First-principles data

Q: What does transition-state theory on rev-vdW-DF2//r²SCAN+rVV10 (no better than guessing on published processes) give for the initial uptake of MoCl5 after the inhibitor (dimethylamino)trimethylsilane (100 Pa; a full layer wherever it stays) on bare C54-TiSi₂(001) surface relative to amorphous SiO₂ (OH density 4.1 nm⁻²) (precursor pressure at the surface 10 Pa) (remark: this method missed its lab check on sticking probabilities; first steps on ideal surfaces, not a film's selectivity; one patch of a glass that a learned potential made; the slab has a lower form; this approach missed its lab check on selectivity)?
A: The log10 of the uptake rate on TiSi2(001) over that on SiO2 (250 °C) is 17.3.